LAK on r2SCAN geometries run on amorphous InGaZnO4 generated with a cooling rate of 3 K/ps, O atom (bonded to 1 In and 3 Zn; 2.63 Å from the defect) at interstitial H (charge -1; as H on metal; nearest metals Zn at 1.6 Å, In at 1.8 Å, In at 3.4 Å, In at 3.4 Å and Zn at 3.4 Å) (remark: such values missed their lab check; a learned potential made the glass; usually not the lowest form at this charge; includes a lasting rearrangement of the glass) finished: ¹⁷O C_Q = 1.35 MHz